Simulation summary

Q: What does vdW-DF give for Cu2MnGeSe3Te (Cm) (remark: doubtful: it includes the strain energy of another functional's geometry)?
A: The formation energy is -0.18 eV/atom.

Task: estimate the PET-OMat-S (machine-learned potential) result for KBTiO4 (#82) (remark: without LO-TO splitting).
Answer: highest optical phonon frequency at Γ 1015 cm-1

Task: estimate the PET-OMat-S (machine-learned potential) result for Ga3Al2P3Sb2 (Imm2) (-2% biaxial strain in the (001) plane).
Answer: lowest q = 0 optical phonon frequency ν_opt (minus sign if imaginary) 46.30 cm-1

Q: What does PBEsol+D3(BJ) give for Rb2CsBr3F6 (#12) (remark: doubtful: it includes the strain energy of another functional's geometry)?
A: The formation energy is -1.92 eV/atom.